| formula | space group | case | method | result |
|---|---|---|---|---|
| Mg2GaVP4 | I-4 | +2% biaxial strain in the (100) plane, other dimensions held | PBEsol | energy relative to the unstrained structure 7.437 meV atom⁻¹; avg. in-plane stress (+ = tension) 2.637 GPa |
| wurtzite AlN | - | under uniaxial strain of -1.5% in the [112̄0] direction | MEAM (force field) | energy relative to the unstrained structure 1.475 meV atom⁻¹; tension-positive uniaxial stress -3.131 GPa |
| trigonal Ge₅Si | P3m1 | ε_biax = +1% in the (0001) plane | PET-MAD-S 1.6 (machine-learned potential) | energy relative to the unstrained structure 1.981 meV atom⁻¹; avg. in-plane stress (+ = tension) 1.416 GPa |
| rhombohedral AlTlSSe | R3m | ε_biax = +2.25% in the (0001) plane | PET-OMat-S (machine-learned potential) | energy relative to the unstrained structure 6.899 meV atom⁻¹; avg. in-plane stress (+ = tension) 2.159 GPa |